RPA@r2SCAN run on AlW in I41/amd, tetragonal (remark: doubtful: it includes the strain energy of another functional's geometry) finished: formation energy = -0.02 eV/atom
r2SCAN run on ordered AgI0.75Br0.25 in I-42m, tetragonal finished: formation energy = -0.45 eV/atom
HSE06 run on Hf2Se8SnV in P3m1, trigonal (remark: doubtful: it includes the strain energy of another functional's geometry) finished: formation energy = -1.04 eV/atom
MS1 run on CaZn2Al2Se6 in P1 (remark: doubtful: it includes the strain energy of another functional's geometry) finished: formation energy = -0.99 eV/atom